Q: What does r²SCAN+rVV10 give for Al in place of Hf paired with a vacancy of O at the 180° domain wall on (010) in polar orthorhombic (Pca21) HfO2 (with the tetragonal pattern reversed and the polar layers in register, which is locally Pbca, charge +1, defect at (0, 0, 0) and (0.25, -0.25, 0.25) of the non-polar parent's cell, 3-fold O site, one defect per 53 Å² of wall)?
A: The minimum Al bond length at the lowest-energy domain-wall site is 1.83 angstrom, the Bader partial charge of the aluminum atom at its most favorable site at the domain wall is 2.59 e, the distance from Al to its nearest bonded neighbor in the preferred domain is 1.83 angstrom and the net atomic charge of Al from Bader analysis, preferred domain is 2.59 e.

Q: What does r²SCAN+rVV10 give for aluminum substituted on the hafnium site at the 180° domain wall on (010) in ferroelectric Pca2_1 Hf0.5Zr0.5O2 (with the tetragonal pattern kept and the polar layers in register, cations ordered in planes that alternate along c, at -2% biaxial strain across the polar axis, charge -1, defect at (0, 0, 0) of the non-polar parent's cell, one defect per 53 Å² of wall)?
A: The minimum Al bond length at the lowest-energy domain-wall site is 1.83 angstrom, the Bader partial charge of the aluminum atom at its most favorable site at the domain wall is 2.59 e, the distance from Al to its nearest bonded neighbor in the preferred domain is 1.84 angstrom and the net atomic charge of Al from Bader analysis, preferred domain is 2.59 e.